| compound | symmetry | case | functional | remark | result |
|---|---|---|---|---|---|
| the reaction Ru(cymene)(tmm)* + O* → Ru(cyclo[C(C(CH3)2)CHCHC(CH3)CHCH])(tmm)* + OH* on Ru(0001) | - | cymene: p-cymene, tmm: trimethylenemethane | harmonic transition-state theory on optB88-vdW//rev-vdW-DF2 | the same calculation in rev-vdW-DF2 missed its lab check on barriers; an adsorbate's ring lies on the surface, and has nearly left its metal; only an estimate, as no saddle converged | log10 of the backward rate constant in s⁻¹ (300 °C, per site at unit coverages) -18.6 |
| Zr-substituted Ruddlesden-Popper Sr₅Ti₄O₁₃ (2 Zr on Ti sites per 2 f.u.) | - | lowest arrangement found, stress-free, space group Cc | HSE06 on r2SCAN+rVV10 geometries | not checked against measurements | calculated band gap 3.45 eV |
| a-InGaO (In:Ga = 1:5) | - | O atom (bonded to 2 Ga at 1.80 to 1.82 Å), defect-free quenched configuration #5 | r2SCAN with semicore states | such values missed their lab check; a learned potential made the glass | quadrupole coupling C_Q of ¹⁷O -4.99 MHz |
| a single Nb adatom at a close-packed step of Cu(100) | - | - | r2SCAN+rVV10 | this method missed its lab check on barriers; the adatom is metastable, as it's lower once it enters or rearranges the surface; functionals disagree on its spin | hopping barrier on the upper terrace 0.533 eV; hopping barrier along the step's foot 0.306 eV; barrier for descending the step by a hop, from its upper edge 1.135 eV; Ehrlich-Schwoebel barrier by a hop (descent saddle less terrace saddle) 0.715 eV; barrier for descending the step by exchange, from its upper edge 0.379 eV; Ehrlich-Schwoebel barrier by exchange (descent saddle less terrace saddle) -0.041 eV |
| IrSi | Pnma, orthorhombic | S interstitial defect (Sᵢ), most stable interstitial site, S with 1 Si + 3 Ir neighbours, Si host atoms relaxed away from ideal sites, relative to gas-phase S₂ | RPBE on rescaled r2SCAN geometries | not checked against measurements | solution energy (without zero-point energy) 2.42 eV; solution energy (with zero-point energy from r2SCAN) 2.49 eV |
| the reaction TaCl5* → TaCl4* + Cl* on Si-terminated TaSi2(10-12) precovered with 17.7 Ta per nm² | - | 1.53 nm² cell | harmonic transition-state theory on RPBE//rev-vdW-DF2 | the surface itself rearranges; an adsorbed state may be short-lived; it may split as it lands; the layer has a lower arrangement that the search missed; may be too fast, as any rise to the separated fragments isn't counted | log10 of the forward rate constant in s⁻¹ (200 °C) 2.8; log10 of the forward rate constant in s⁻¹ (300 °C) 4.5; log10 of the forward rate constant in s⁻¹ (400 °C) 5.7 |
| bare Ir(111) | - | N atom (bonded to 2 C and Si; one of 2 alike) of intact adsorbed SiH2(NEt2)2, coverage 0.63 per nm² | PBEsol ΔSCF on r2SCAN+rVV10 geometries | its lab check passed, but had no case like this; at best metastable, as a reacted form is lower | core-level N 1s binding energy (from the Fermi level, calibrated to one measured line) 398.10 eV |
| gaseous Ta(tBu)Cl4 | - | name: (tert-butyl)tetrachlorotantalum | binary-encounter-Bethe (BEB) theory on G0W0 levels//ωB97X-D3(BJ) | not checked against measurements | total electron-impact ionization cross section at 100 eV 28.7 Å²; total electron-impact ionization cross section at 200 eV 22.3 Å²; total electron-impact ionization cross section at 500 eV 12.8 Å²; total electron-impact ionization cross section at 1000 eV 7.72 Å² |
| VSi₂ | P6₂22, hexagonal | N trapped at a vacancy of Si, N neighboring 1 Si and 3 V, vacancy creation included, reference states: N₂(g) for added N, elemental silicon for removed Si | PBEsol on rescaled r2SCAN geometries | not checked against measurements | solution energy (without zero-point energy) 2.58 eV; solution energy (with zero-point energy from r2SCAN) 2.59 eV |
| Ni₂Si | Pnma, orthorhombic | Y dopant on a Si site (Y_Si) | RPBE on r2SCAN geometries | not checked against measurements | solution energy (against bulk Y and bulk Si) 1.85 eV |
| solid Ti(C4H12AsClN2)(NMe2)Cl3 (C4H12AsClN2 has SMILES CN(C)[As](Cl)N(C)C) | - | crystal of discrete molecules packed in P21/c, 4 f.u. in the primitive cell | PBE0-D4//rev-vdW-DF2 | the same calculation in rev-vdW-DF2 missed its lab check on differences between like compounds; melting and decomposition are ignored; this method overstates metal-organics' vapor pressures, on average over tenfold | log10 of the vapor pressure in Pa (25 °C) -3.0; log10 of the vapor pressure in Pa (125 °C) 1.9; log10 of the vapor pressure in Pa (175 °C) 3.5; log10 of the vapor pressure in Pa (225 °C) 4.8; sublimation temperature at a vapor pressure of 1 Torr 403 K |
| SiH2(NHtBu)2 adsorbed on chlorinated rutile TiO2(110), with 2.6 terminal Cl and 2.6 bridging Cl per nm² | - | coverage 0.44 per nm², reacted: its Si on 1 O, rearranged, and in the adsorbate 1 Si-H bond opened and 1 N-H bond formed | r2SCAN+rVV10 | not checked against measurements; depends on the slab's thickness; other products may be lower | reactive adsorption energy from the gas (negative if exothermic) -3.25 eV |
| wurtzite ZnO | - | Na interstitial defect (Naᵢ), defects of charge +1 at 1×10²⁰ cm⁻³, no scattering by free electrons or holes, mean over crystal directions | PBEsol (partly with r2SCAN force constants) + T-matrix and Boltzmann transport | the same calculation in r2SCAN missed its lab check on dopants that give free carriers; the defect's scattering is probably a little low | reduction of the lattice thermal conductivity at 300 K 29 %; added thermal resistivity at 300 K 9.0 m K/kW |
| N2O adsorbed on bare TiN(111), ending in Ti | - | coverage 1.08 per nm², intact | r2SCAN+rVV10 | the slab's magnetism is unchecked; the slab's magnetism is probably much exaggerated; at best metastable, as a reacted form is lower in r2SCAN+rVV10 | net Bader charge on the adsorbate -2.04 e; work function change on adsorption 0.26 eV; magnitude of the adsorbate's Hirshfeld spin moment 0.05 μB |
| the gas-phase dissociation Co(OAc)3 → Co(OAc)2 + OAc | - | - | PBE0-D3(BJ)//ωB97X-D3(BJ) | not checked against measurements | bond dissociation energy at 0 K 1.89 eV |
| an N vacancy near the interface of Si3N4 on the polar faces of Al0.25Ga0.75N | - | 5.3 Å into the amorphous Si3N4 from interface 2, the N face, (000-1), of Al0.25Ga0.75N against Si3N4, total charge +2, reaction: H in the N vacancy → the vacancy + H on a nearby anion | HSE06 + transition-state theory with a kT/h prefactor | one path at one site in one model; a route with other bond changes is lower; the products have a lower arrangement; not checked against measurements | log10 of the zero-point-corrected reverse rate per second (at 125 °C) -2.4; log10 of the zero-point-corrected reverse rate per second (at 400 °C) 4.1 |
| slab of Si₀.₅Ge₀.₅(100)-(2×1) with each dimer atom capped by a single H and HF subsequently added at an areal density of 2.4 nm⁻² | - | recoil ejection of SiH2 from the surface, one run with SiH₂ recoiling as a unit at an initial 5.216 eV along the outward normal, bound to the surface by 2 Si–Ge bonds, its Si starting 2.95 Å below the uppermost atom, 1.22 nm² supercell at 0 K | r2SCAN molecular dynamics | - | gain in potential energy (at 145.3 fs) 4.49 eV; gain in potential energy (at 178.3 fs) 4.39 eV; gain in potential energy (at 214.3 fs) 4.35 eV; gain in potential energy (at 253.3 fs) 4.45 eV; gain in potential energy (at 296.8 fs) 4.69 eV |
| ordered Hf₀.₅Zr₀.₅O₂ | Pc, monoclinic | pair made of a La dopant on a Zr site and a F dopant on an O site (La_Zr–F_O), 0 charge state, polar o-phase, Hf and Zr ordered on alternate (001) planes, O site with O–Zr = 2.04–2.16 Å (×2) and O–Hf = 2.13 Å (×1) | DFT-r2SCAN | such values missed their lab check | initial-state O 1s binding-energy shift from the perfect crystal (one atom 4.8 Å from the defect's centre) 0.24 eV |
| bare, unpassivated (0001) surface of the α polymorph of Al₂O₃ | - | Cl atom (bonded to Sn, and to Al of the surface) of intact adsorbed SnCl4, at a coverage of 0.73/nm² | HSE06 ΔSCF on r2SCAN+rVV10 geometries | its lab check passed, but had no case like this; partly dissociated, with a bond stretched by over 18%; at best metastable, as a reacted form is lower | core-level Cl 2p3/2 binding energy (from the vacuum level of the adsorbate-free surface, calibrated to one measured line) 204.29 eV |
| wurtzite BeO | P6₃mc, hexagonal | pair made of a Be vacancy and a Ni dopant on a Be site (V_Be–Ni_Be), ground-state configuration along the migration path | DFT-PBEsol | a rival form or path lies close; the supercell may bias an open shell's anisotropy; not checked against measurements | lowest principal value of the elastic dipole (positive if it expands the crystal) (charge -2, Fermi level at the valence band top) 7.3 eV; middle principal value of the elastic dipole (positive if it expands the crystal) (charge -2, Fermi level at the valence band top) 13.8 eV; highest principal value of the elastic dipole (positive if it expands the crystal) (charge -2, Fermi level at the valence band top) 24.3 eV |
| monoclinic HfO₂ | - | pair made of a Sr dopant on a Hf site and a Sn dopant on a Hf site (Sr_Hf–Sn_Hf), q = -1, S = 1/2, approximately C1 symmetry | DFT-HSE06 | this charge is never the stable one | net spin on all the Hf atoms -0.02 electrons; net spin on all the O atoms 1.01 electrons; net spin on all the Sn atoms -0.01 electrons; net spin on all the Sr atoms 0.01 electrons |
| reaction SiH₂I₂* → SiHI₂* + H* on Si-terminated Mo₃Si(110) precovered with 3.0 CO per nm² | - | surface cell area 1.35 nm² | r2SCAN+rVV10//rev-vdW-DF2 | not checked against measurements; it may split as it lands | reaction energy (each species adsorbed separately) -0.21 eV |
| ZnInGaO₄ | R3m, rhombohedral | Ca dopant on a Ga site (Ca_Ga), ordered host, 1×10²⁰ defects per cm³ in charge state -1, excluding free-carrier scattering | HSE06 (partly with r2SCAN force constants) + T-matrix and Boltzmann transport | the same calculation in r2SCAN missed its lab check on dopants that give free carriers; the defect's scattering is probably a little low; the real, disordered material conducts heat much less well | lattice thermal conductivity at 300 K (along c) 16.5 W/(m K) |
| cubic SrTiO₃ (Pm-3m) with Si/(Si+Ti) = 3.7% (6.2×10²⁰ cm⁻³) | - | periodically doped with neutral impurities, r2SCAN cell parameters from before doping, excluding SOC | LAK on r2SCAN geometries | not checked against measurements | shift of the valence band edge on doping (aligned at the host's cores) 0.042 eV; spectral weight kept by the valence band edge 98 %; share of the valence band edge on Si 0.0 %; shift of the conduction band edge on doping (aligned at the host's cores) 0.015 eV; spectral weight kept by the conduction band edge 94 %; share of the conduction band edge on Si 0.0 % |